{"formula": "PtPd15", "sg": "P-6m2", "xc": "EAM (force field)", "B_0 [GPa]": 193}
{"formula": "Cs2SrSe2O8", "sg": "R-3m", "xc": "DFT (LDA)", "remark": "doubtful: it includes the strain energy of another functional's geometry", "formation energy from the elements [eV per atom]": -1.8}
{"formula": "Pb6Si3C", "sg": "R3m", "xc": "rMS-RPBEl", "DOS near E_F (about ±0.2 eV) [states/eV per atom]": 0.226}
{"formula": "Mo3P2", "sg": "P4/mbm", "xc": "DFT (PBEsol)", "cell volume per atom [Å^3/atom]": 14}